MS-PBEl gives FeO [P63/mmc] (spins parallel) a net magnetization of 2.01 μ_B/atom.
PBEsol gives rhombohedral LaFeO3 [R-3c] (+2% uniaxial strain along [11-20]) (remark: doubtful: the cells may differ in a second way, such as a distortion that only some of them made, so their differences needn't come from the stated change) a net magnetization of 0.60 μ_B/atom. In the lab, unstrained LaFeO3 (orthorhombic perovskite, Pnma) shows a saturation moment per atom of 0.0088 μB (single crystal, in a saturating field, weak ferromagnetic moment of canted antiferromagnet, bulk).
r2SCAN predicts that Cu₃Pt₂Co [Pmmm] (+1.5% (001) biaxial strain, out-of-plane dimension fixed) has a net magnetization of 0.43 μ_B/atom.
optPBE-vdW predicts that Fe₇CaO₁₂ [Im3̄] (remark: not the ground state) has a net magnetization of 0.70 μ_B/atom.
BEEF-vdW gives OsLu₂LiO₆ [P2₁/c] a net magnetization of 0.30 μ_B/atom.
HSE06 gives In2MnZnF6 [Fm-3m] (-3% uniaxial strain along [110]) a net magnetization of 0.50 μ_B/atom.
LDA gives Ga₄V [Im3̄m] a net magnetization of 0.07 μ_B/atom.
HISS predicts that PtPdFe₄B₄ [P4/m] (ferromagnetic (001) sheets with alternating magnetization) has a net magnetization of 0.00 μ_B/atom.
HSE03 predicts that CsCoCl₃ (cesium cobalt trichloride) [P6₃/mmc] (biaxially strained by +2.25% in the (0001) plane) has a net magnetization of 0.60 μ_B/atom.
LDA gives Nb₃Co₂Ge₄ [C2/m] a net magnetization of 0.07 μ_B/atom.
PBEsol+SOC predicts that CuLaSb₂O₇Cl [P4/mmm] (3 GPa) has a net magnetization of 0.09 μ_B/atom.
PBEsol gives Sn₄Ca₂Eu [Immm] a net magnetization of 1.00 μ_B/atom.
r2SCAN predicts that paramontroseite vanadium dioxide [Pnma] (biaxially strained by -2.4% in the (010) plane) has a net magnetization of 0.33 μ_B/atom.
HSE12s gives VTiMo₂Se₈ [Pmm2] a net magnetization of 0.08 μ_B/atom.
r2SCAN-L gives PtCoW₂ [Pmmm] a net magnetization of 0.18 μ_B/atom.
PBEsol gives AlAgPtRu [F4̄3m] a net magnetization of 0.18 μ_B/atom.
TM gives VSn2PtS8 [P-3m1] (on the lattice of VSn2PtSe8) a net magnetization of 0.08 μ_B/atom.
LDA predicts that Mn₂TiS₆ [C2/m] (2 GPa) has a net magnetization of 0.57 μ_B/atom.
PBEsol gives Pt₃Fe₄Mn [Pm] (biaxially strained by +1% in the (001) plane) a net magnetization of 0.00 μ_B/atom.
r2SCAN predicts that In₃NiSc₄ [P4/mmm] (ferromagnetic (100) sheets with alternating magnetization) has a net magnetization of 0.00 μ_B/atom.
PBEsol predicts that GaCuDy₂ [P4/mmm] (remark: not the ground state) has a net magnetization of 2.36 μ_B/atom.
PBEsol gives stannite-type CuMn2InSe4 [I-42m] (+0.5% uniaxial strain along [110]) a net magnetization of 0.00 μ_B/atom.
optB86b-vdW gives MnAg₂F₆ [C2/m] a net magnetization of 0.33 μ_B/atom.
PBEsol gives ScCoY₃S₇ [P6₃] (in the unit cell of Y₃CoAlS₇) a net magnetization of 0.08 μ_B/atom.
PBEsol predicts that Co₂K₅S₄Br [I4mm] has a net magnetization of 0.00 μ_B/atom.
rVV10 gives ErSeBr [Pmmn] (remark: not the ground state) a net magnetization of 0.99 μ_B/atom.
rVV10 gives Hf4NbMoSe6Te6 [P1] a net magnetization of 0.05 μ_B/atom.
r2SCAN predicts that CsMnCl₃ (cesium manganese chloride) [Pm3̄m] (biaxially strained by +3% in the (001) plane) has a net magnetization of 0.00 μ_B/atom.
PBEsol predicts that NpAsS [P4/nmm] (+1.5% biaxial strain in the (001) plane) has a net magnetization of 1.20 μ_B/atom.
rVV10+SOC gives Ga₂CrS₄ [P3̄m1] a net magnetization of 0.49 μ_B/atom.
WC+U gives β-manganese pyrovanadate a net magnetization of 0.91 μ_B/atom.
rVV10 predicts that Pt₂VHfSe₈ [P2/m] (ferromagnetic (100) sheets with alternating magnetization) has a net magnetization of 0.00 μ_B/atom.